- HfSiO4 [I41/amd], Ti on Hf's site next to a vacancy of Si, in its lowest form at each charge: HSE06 (remark: the supercell may bias an open shell's anisotropy; not checked against measurements) change in formation energy at a hydrostatic volume change of -1.5% (charge -1, Fermi level at the valence band top) 39 meV, change in formation energy at a hydrostatic volume change of +1.5% (charge -1, Fermi level at the valence band top) -85 meV, change in formation energy at -2% biaxial strain in the (001) plane (charge -1, Fermi level at the valence band top) -142 meV, change in formation energy at +2% biaxial strain in the (001) plane (charge -1, Fermi level at the valence band top) -134 meV, change in formation energy at -1% strain under uniaxial stress along [100] in the most favourable orientation (charge -1, Fermi level at the valence band top) -44 meV, change in formation energy at +1% strain under uniaxial stress along [100] in the most favourable orientation (charge -1, Fermi level at the valence band top) -45 meV
- baddeleyite-type hafnium oxide, C$_\text{O}$–Nb$_\text{Hf}$ center, lowest formation energy configuration for each q: HSE06 (remark: not checked against measurements) change in formation energy at a hydrostatic volume change of -1.5% (charge -1, Fermi level at the valence band top) 49 meV, change in formation energy at a hydrostatic volume change of +1.5% (charge -1, Fermi level at the valence band top) -26 meV, change in formation energy at -2% biaxial strain in the (001) plane (charge -1, Fermi level at the valence band top) 86 meV, change in formation energy at +2% biaxial strain in the (001) plane (charge -1, Fermi level at the valence band top) -44 meV, change in formation energy at -1% strain under uniaxial stress along [100] (charge -1, Fermi level at the valence band top) 46 meV, change in formation energy at +1% strain under uniaxial stress along [100] (charge -1, Fermi level at the valence band top) -41 meV
- 4H-silicon carbide, Cl$_\text{C}$–Sc$_\text{Si}$ center, lowest formation energy configuration for each q: HSE06 (remark: not checked against measurements) change in formation energy at a hydrostatic volume change of -1.5% (charge 0) 457 meV, change in formation energy at a hydrostatic volume change of +1.5% (charge 0) -449 meV, change in formation energy at -2% biaxial strain in the (001) plane (charge 0) 1405 meV, change in formation energy at +2% biaxial strain in the (001) plane (charge 0) -1440 meV, change in formation energy at -1% strain under uniaxial stress along [100] in the most favourable orientation (charge 0) 250 meV, change in formation energy at +1% strain under uniaxial stress along [100] in the most favourable orientation (charge 0) -305 meV
- β-gallium oxide [C2/m], Si$_\text{Ga}$–Zn$_\text{Ga}$ center, lowest formation energy configuration for each q: HSE06 (remark: not checked against measurements) change in formation energy at a hydrostatic volume change of -1.5% (charge 0) -39 meV, change in formation energy at a hydrostatic volume change of +1.5% (charge 0) 35 meV, change in formation energy at -2% biaxial strain in the (001) plane (charge 0) -50 meV, change in formation energy at +2% biaxial strain in the (001) plane (charge 0) 37 meV, change in formation energy at -1% strain under uniaxial stress along [100] (charge 0) -2 meV, change in formation energy at +1% strain under uniaxial stress along [100] (charge 0) 1 meV
- sapphire (alumina), C$_\text{O}$–Ca$_\text{Al}$ center, lowest formation energy configuration for each q: HSE06 (remark: not checked against measurements) change in formation energy at a hydrostatic volume change of -1.5% (charge +1, Fermi level at the valence band top) 444 meV, change in formation energy at a hydrostatic volume change of +1.5% (charge +1, Fermi level at the valence band top) -444 meV, change in formation energy at -2% biaxial strain in the (001) plane (charge +1, Fermi level at the valence band top) 725 meV, change in formation energy at +2% biaxial strain in the (001) plane (charge +1, Fermi level at the valence band top) -541 meV, change in formation energy at -1% strain under uniaxial stress along [100] in the most favourable orientation (charge +1, Fermi level at the valence band top) 110 meV, change in formation energy at +1% strain under uniaxial stress along [100] in the most favourable orientation (charge +1, Fermi level at the valence band top) -131 meV